| Formula | Symmetry | Case | Functional | Remark | Result |
|---|---|---|---|---|---|
| MgZrCu | P4/nmm, tetragonal | - | r²SCAN | - | elastic stiffness c33 106.3 GPa; elastic stiffness c44 62.27 GPa; ν (Hill average) 0.236; polycrystalline longitudinal elastic wave velocity v$_{l}$ 5.044 km/s; polycrystalline transverse sound velocity 2.966 km/s; Θ$_{D}$ (elastic) 369.1 K |
| Ti$_{3}$Mo$_{5}$ | Im-3m, cubic | in the V$_{3}$Mo$_{5}$ lattice | TM | - | average DOS within approximately ±0.2 eV of the Fermi level 1.205 states/eV per atom |
| CaLiSeF | P4/nmm, tetragonal | - | r2SCAN-L | - | formation enthalpy -2.58 eV/atom |
| MnNiPt$_{6}$ | I4/mmm, tetragonal | - | MACE-MPA-0 (machine-learned potential) | - | softest optical mode frequency at q = 0 (negative if unstable) 71.34 cm-1 |
| cubic cesium silver bismuth chloride | - | -2.25% isotropic strain within the (001) plane | GLLB-SC | - | harmonic mean of the directional hole effective masses 0.451 m_e |
| K2CdH4 | I4/mmm | - | DFT-LDA | - | computed minimum direct band gap 2.567 eV |
| Sn$_{2}$Pb$_{3}$Si$_{3}$ | Amm2, orthorhombic | - | SCAN+rVV10 | - | formation enthalpy 0.30 eV/atom |
| CuSnSb | F-43m, cubic | - | vdW-DF-cx | without LO-TO splitting | ω$_{max}$(Γ) 118 cm-1 |
| Ba$_{2}$CdO$_{3}$ | I4/mmm, tetragonal | in the Sr$_{2}$CdO$_{3}$ lattice | TASK | doubtful | CBM effective mass 0.55 m_e |
| Pb$_{3}$Zn$_{4}$S$_{7}$ | Cm, monoclinic | - | HSE | - | computed E$_{g}$ 1.84 eV |
| SrMnZnAs | P4/nmm, tetragonal | - | r²SCAN | doubtful: it includes the strain energy of another functional's geometry | formation enthalpy -0.42 eV/atom |
| Na2CdBr4 | Cmmm | -1.5% uniaxial strain along [001] | r²SCAN | - | median optical transition energy E$_{med}$ 8.855 eV; energy relative to the unstrained structure 0.774 meV per atom; stress along the uniaxial loading direction (positive for tension) -0.515 GPa |
| HfTiFe$_{3}$As$_{2}$ | R3m, rhombohedral | - | GGA-PBEsol | - | formation enthalpy -0.60 eV/atom |
| K$_{2}$MgCl$_{2}$I$_{2}$ | I4/mmm, tetragonal | under 0.5 GPa | HSE | - | relative volume variation -2.698 % |
| BaAl$_{2}$TiO$_{6}$ | R-3, rhombohedral | - | GGA-PBEsol | - | CBM effective mass 2.27 m_e |
| Ti2FeIr2PdZnGa | I212121 | - | GGA-PBEsol | - | maximum distance from Zn to its first-shell neighbors 3.359 Å |